Calculated properties

Task: estimate the transition-state theory on rev-vdW-DF2//r2SCAN+rVV10 (no better than guessing on published processes) result for the initial uptake of RuO4 with no inhibitor on bare Cu(111) versus methylated amorphous SiO2 (a model of SiOCH), with 2.8 Si-CH3 and 1.4 OH per nm² (at 10 Pa precursor) (remark: this method missed its lab check on sticking probabilities; first steps on ideal surfaces, not a film's selectivity; one patch of a glass that a learned potential made; the slab may have a lower form; this approach missed its lab check on selectivity; uptake on Cu(111) may be too high; uptake on SiOCH may be too low).
Answer: log10 of the uptake rate on Cu(111) over that on SiOCH (150 °C) 13.8, log10 of the uptake rate on Cu(111) over that on SiOCH (250 °C) 11.9 and log10 of the uptake rate on Cu(111) over that on SiOCH (350 °C) 10.6